Mg<sub>5</sub>SeS<sub>4</sub> (I4/mmm, no. 139) | perturbation theory (r²SCAN) | ε<sub>inf</sub> specified in the AMSET settings 5.1